DFT results

- monoclinic F7IrYb (P21): r2SCAN field gradient Vzz (Ir) -37.8 ×10²¹ V/m², field gradient's asymmetry (Ir) 0.08, quadrupole coupling size (Ir) 746 MHz, highest NQR line (Ir) 374 MHz
- Ce2CdO2Se2 (P42/nmc): r2SCAN field gradient Vzz (Se) -14.5 ×10²¹ V/m², field gradient's asymmetry (Se) 0.38
- tetragonal AuMgSc2 (P4/mmm): r2SCAN field gradient Vzz (Au) 20.3 ×10²¹ V/m², field gradient's asymmetry (Au) 0.00, quadrupole coupling size (Au) 269 MHz, highest NQR line (Au) 134 MHz
- tetragonal Au3Ba2Ge4Pt (P-4m2): r2SCAN field gradient Vzz (Pt) 9.51 ×10²¹ V/m², field gradient's asymmetry (Pt) 0.00
- La2Ir3PtSn4 (P-4m2): r2SCAN field gradient Vzz (Pt) 4.37 ×10²¹ V/m², field gradient's asymmetry (Pt) 0.00
- orthorhombic AuGe2SiSr2 (Fmmm): r2SCAN field gradient Vzz (Au) 32.3 ×10²¹ V/m², field gradient's asymmetry (Au) 0.28, quadrupole coupling size (Au) 427 MHz, highest NQR line (Au) 217 MHz, field gradient's asymmetry (Ge) 0.53
- orthorhombic AuNi14Pt (Amm2): r2SCAN field gradient Vzz (Pt) -5.87 ×10²¹ V/m², field gradient's asymmetry (Pt) 0.06, field gradient Vzz (Au) -12.4 ×10²¹ V/m², field gradient's asymmetry (Au) 0.43, quadrupole coupling size (Au) 163 MHz, highest NQR line (Au) 84.2 MHz
- PdPtAuZn (P4mm): r2SCAN field gradient Vzz (Au) -1.06 ×10²¹ V/m², field gradient's asymmetry (Au) 0.00, quadrupole coupling size (Au) 14.1 MHz, highest NQR line (Au) 7.04 MHz
- IrZn3 (I4/mmm): r2SCAN field gradient Vzz (Ir) -16.6 ×10²¹ V/m², field gradient's asymmetry (Ir) 0.00, quadrupole coupling size (Ir) 327 MHz, highest NQR line (Ir) 164 MHz
- monoclinic Ir2Ni3Rh3 (C2/m): r2SCAN field gradient Vzz (Ir) -5.32 ×10²¹ V/m², field gradient's asymmetry (Ir) 0.99, quadrupole coupling size (Ir) 105 MHz, highest NQR line (Ir) 60.4 MHz
- tetragonal IrMnZr2 (P4/mmm): r2SCAN field gradient Vzz (Mn) 0.19 ×10²¹ V/m²
- tetragonal AuTaTi (P4/nmm): r2SCAN field gradient Vzz (Au) -18.1 ×10²¹ V/m²
- KHg2AlSe4 (I222): r2SCAN+rVV10 field gradient Vzz (Hg) -58.9 ×10²¹ V/m², field gradient's asymmetry (Hg) 0.14
- orthorhombic Br2OOs (Immm): r2SCAN+rVV10 field gradient Vzz (Os) -37.0 ×10²¹ V/m², field gradient's asymmetry (Os) 0.18, quadrupole coupling size (Os) 769 MHz, highest NQR line (Os) 387 MHz
- tetragonal LaMgY2 (P4mm): r2SCAN field gradient Vzz (La) -6.14 ×10²¹ V/m², field gradient's asymmetry (La) 0.16, quadrupole coupling size (La) 30.6 MHz, highest NQR line (La) 6.54 MHz, field gradient Vzz (Mg) 0.12 ×10²¹ V/m², field gradient's asymmetry (Mg) 0.36
- LaIrSn (Pnma): r2SCAN field gradient Vzz (Ir) 30.7 ×10²¹ V/m², field gradient's asymmetry (Ir) 0.16
- hexagonal B2DyIr3 (P6/mmm): r2SCAN field gradient Vzz (Ir) 16.4 ×10²¹ V/m², field gradient's asymmetry (Ir) 0.47, quadrupole coupling size (Ir) 323 MHz, highest NQR line (Ir) 167 MHz, field gradient Vzz (B) -0.31 ×10²¹ V/m²
- tetragonal CrGeIrO6 (P42nm): r2SCAN+U field gradient Vzz (Cr) -1.95 ×10²¹ V/m²
- La8FeCo2 (C2/m): r2SCAN field gradient Vzz (Fe) -3.37 ×10²¹ V/m², field gradient's asymmetry (Fe) 0.38, field gradient Vzz (Co) -8.45 ×10²¹ V/m², field gradient's asymmetry (Co) 0.61, quadrupole coupling size (Co) 85.8 MHz, highest NQR line (Co) 17.7 MHz
- Cr2IrPt (Pmm2): r2SCAN field gradient Vzz (Ir) -9.04 ×10²¹ V/m², field gradient's asymmetry (Ir) 0.52, quadrupole coupling size (Ir) 178 MHz, highest NQR line (Ir) 93.1 MHz, field gradient Vzz (Pt) -2.32 ×10²¹ V/m², field gradient's asymmetry (Pt) 0.23
- IrPtSb4 (P21/c): r2SCAN field gradient Vzz (Ir) -5.02 ×10²¹ V/m², field gradient's asymmetry (Ir) 0.40, quadrupole coupling size (Ir) 99.1 MHz, highest NQR line (Ir) 50.8 MHz, field gradient Vzz (Pt) -1.85 ×10²¹ V/m², field gradient's asymmetry (Pt) 0.65
- tetragonal HfIrRh2 (P4/mmm): r2SCAN field gradient Vzz (Hf) 4.00 ×10²¹ V/m², quadrupole coupling size (Hf) 326 MHz, highest NQR line (Hf) 69.8 MHz
- orthorhombic CaIrMg4 (Pmma): r2SCAN field gradient Vzz (Ir) -7.54 ×10²¹ V/m², field gradient's asymmetry (Ir) 0.16
- hexagonal BaCa3Ir (P63/mmc): r2SCAN field gradient Vzz (Ir) -20.9 ×10²¹ V/m², field gradient's asymmetry (Ir) 0.00, quadrupole coupling size (Ir) 412 MHz, highest NQR line (Ir) 206 MHz